Simulation summary

* ordered MgS₀.₅Se₀.₅ (space group P4̄m2), substitutional As on the Se site, 1 in every 8 substituted: r2SCAN+D4 cell spin magnetic moment 1 μB, largest on-site spin moment 0.334 μB
* lithium metaantimonate(112̄0) slab (space group R3̄), 7.8 Å thick film: PBEsol surface energy σ 1.3 J m⁻²